DFT results

formula & symmetry & method & bulk modulus [GPa] \\
\hline
Ta$_3$As & Pm$\bar{3}$n & HSEsol & 217 \\